DFT results

[r²SCAN+U] potassium barium plutonium fluoride (K2BaPuF8) [I-4m2, No. 119]: net magnetization = 0.33 μB per atom